Computed values

O-site F dopant in low-density a-InGaZnO4 (5.53 g/cc), O site, first coordination shell in the undefected structure: 2 Zn (1.84, 1.87 Å) + 1 In (2.11 Å) by DD-PBE0 (remark: a learned potential made the glass; not checked against measurements; one site in one model; may include the glass's own relaxation; the ion has left its site, so it's more like an interstitial near a neutral vacancy; includes a lasting rearrangement of the glass) -> trap depth E_c − E_t (-1/+1) -0.15 eV
fcc Cu(111)/TaN(111)/fcc Cu(111) junction with 15 atomic layers of Ta-terminated rock-salt TaN, bottom-up layer order, 13:9:13 surface meshes in the common cell, largest strain 1.5%, in-plane misorientation of close-packed rows 14° between layers 1 and 2 and 14° between layers 2 and 3, twinned electrodes by DFT (r2SCAN) (remark: an idealized interface) -> d_int (TaN to upper Cu) 2.11 Å, shortest interfacial N-Cu distance, TaN to top Cu 3.34 Å, shortest interfacial Ta-Cu distance, TaN to top Cu 2.56 Å
formation of the CO⁺/PtBr(CO)⁻ ion pair in electron collisions with free PtBr(CO)2 molecules by B2GP-PLYP-D3(BJ)//ωB97X-D3(BJ) (remark: not checked against measurements) -> minimum energy thermochemically required for the reaction at 0 K 11.35 eV
a-Si3N4 with 4.3 NH2/nm² and 4.3 NH/nm², reaction Ru(chd)(CO)3 → Ru(chd)(CO)2* + CO (Ru(chd)(CO)3 = tricarbonyl(1,3-cyclohexadiene)ruthenium) at a full inhibitor layer of acetylacetone (enol) (bound by Hacac + NH2* → C5H7O2* + NH3; 3.4 per nm²), less one molecule per cell,, 1.16 nm² supercell by r2SCAN+rVV10 (remark: not checked against measurements; a lower path may exist; from a constrained structure, not a true saddle; its edge-sharing tetrahedra may be unusually reactive; one patch of a glass that a learned potential made; the slab has a lower form) -> ΔE‡ relative to the separated reactants 1.65 eV, transition-state energy relative to the adsorbed state 2.43 eV, TS energy on the inhibited surface relative to that on the uninhibited surface, each at its best site 0.81 eV
O_i in amorphous In2O3, at a site where it rests at charge 0 as a peroxide ion, with O bonded to In at 2.23 Å, In at 2.31 Å, In at 2.49 Å, and O bonded to In at 2.16 Å, In at 2.43 Å, Fermi level at the conduction band minimum, against ½O2 by DD-PBE0 (remark: a learned potential made the glass; not checked against measurements, and a related check on crystals missed; a single hole may be bound too weakly; one site in one model) -> defect formation energy, q = -1 0.74 eV
Si(100)-(2×1) with two Cl atoms per dimer, one at each end, O atom (in C2HF3O2; bonded to H and C) of reacted CF3COOH (inserted into a surface Si-Si bond), surface coverage 0.85 nm⁻² by r2SCAN+rVV10 (remark: other products may be lower) -> bonded O–H distance 0.97 Å, bonded O–C distance 1.39 Å, height h above the top non-H atom of the adsorbate-free slab -0.4 Å
fluorosilicate glass (SiOF) with 7 atomic percent fluorine (model composition Si36F8O68), reaction Si-F + HBr → Si-Br + HF of one molecule with one Si-F bond, one site selected for low TS energy, d(Si–F) = 1.59 Å, attacked Si with 1 F and 3 O neighbors, leaving F with 1 Si by PBE0-D3(BJ) on r2SCAN+rVV10 geometries (remark: the glass is a bond-switching model) -> computed zone-centre energy gap of the cell prior to the molecule's arrival 8.41 eV, computed HOMO–LUMO gap of the reactant-complex cell at Γ 7.20 eV, computed supercell bandgap at the Γ point in the transition state 7.15 eV, computed Γ–Γ gap of the periodic cell in the product configuration 7.72 eV
gas-phase dissociative electron attachment e⁻ + PCl2(SMe) → PCl2 + SMe⁻ by CCSD(T)//ωB97X-D3(BJ) (remark: not checked against measurements) -> minimum energy thermochemically required for the reaction at 0 K 0.85 eV